Within r²SCAN+rVV10, trigonal Se₃TeTiZr [P3m1] is found to have a formation energy of -1.32 eV per atom.